At the r²SCAN level, monoclinic Zr2SeS2 [C2/m, #12] shows a Zr 4d electron count per atom (filled states) of 2.9, a Se 4p electron count per atom (filled states) of 4.5, an occupied Se 4p band center relative to the Fermi level of -4.04 eV, a S 3p electron count per atom (filled states) of 4.6 and an occupied S 3p band center relative to the Fermi level of -4.58 eV.
At the r²SCAN level, monoclinic Na3Ag4F8 [C2/m, #12] shows an Ag 4d electron count per atom (filled states) of 9.8, an occupied Ag 4d band center relative to the Fermi level of -1.84 eV, a F 2p electron count per atom (filled states) of 5.7 and an occupied F 2p band center relative to the Fermi level of -3.95 eV.
According to r²SCAN, TiVCP [P-3m1] has a Ti 3d electron count per atom (filled states) of 2.9, an occupied Ti 3d band center relative to the Fermi level of -2.98 eV, a V 3d electron count per atom (filled states) of 3.9, an occupied V 3d band center relative to the Fermi level of -3.09 eV, a C 2p electron count per atom (filled states) of 3.4 and an occupied C 2p band center relative to the Fermi level of -4.03 eV.
At the r²SCAN level, orthorhombic YPtZn2Ga [Imm2, #44] shows an Y 4d electron count per atom (filled states) of 2.2, an occupied Y 4d band center relative to the Fermi level of -2.61 eV, a Pt 5d electron count per atom (filled states) of 9.1, an occupied Pt 5d band center relative to the Fermi level of -3.59 eV, a Zn 3d electron count per atom (filled states) of 9.9 and an occupied Zn 3d band center relative to the Fermi level of -7.56 eV.
According to r2SCAN+rVV10, C30H24N4 [P-1] has a C 2p electron count per atom (filled states) of 2.7, a band center ε_2p − E_VBM of occupied C states of -5.79 eV, a H 1s electron count per atom (filled states) of 0.7, a band center ε_1s − E_VBM of occupied H states of -6.92 eV, a N 2p electron count per atom (filled states) of 3.5 and a band center ε_2p − E_VBM of occupied N states of -5.67 eV.
At the r²SCAN level, monoclinic Mg3Au8 [C2/m, #12] shows an Au 5d electron count per atom (filled states) of 9.8 and an occupied Au 5d band center relative to the Fermi level of -4.75 eV.
At the r2SCAN+rVV10 level, triclinic C9H15NO7S [P1, #1] shows a C 2p electron count per atom (filled states) of 2.6, a band center ε_2p − E_VBM of occupied C states of -5.12 eV, a H 1s electron count per atom (filled states) of 0.6, a band center ε_1s − E_VBM of occupied H states of -5.18 eV, an O 2p electron count per atom (filled states) of 4.6 and a band center ε_2p − E_VBM of occupied O states of -3.80 eV.
At the r²SCAN level, tetragonal LuCu4Al8 [I4/mmm, #139] shows an Al 3p electron count per atom (filled states) of 2.4 and an occupied Al 3p band center relative to the Fermi level of -4.53 eV.